[PET-MAD-S 1.6 (machine-learned potential)] Y2AlN3 (space group Immm): Voigt–Reuss–Hill shear modulus = 108.6 GPa, Young's modulus (Voigt–Reuss–Hill average) = 268.5 GPa, VRH Poisson's ratio = 0.236, vL (polycrystal) = 7.655 km s⁻¹, shear sound speed (polycrystalline) = 4.500 km s⁻¹, ΘD (elastic) = 635.9 K
[r²SCAN] SrCaVO4 (space group I4mm): magnetic moment per atom = 0.1 Bohr magnetons per atom